DFT results

## ordered Ba4As2Se0.5S0.5 (space group F-43m)
PET-OMat-S+D3(BJ) (machine-learned potential) results
volume: 44 Å³/atom

## ordered Cd0.4Zn0.6S0.4Te0.6 (space group Cm)
r²SCAN results
volume: 27 Å³/atom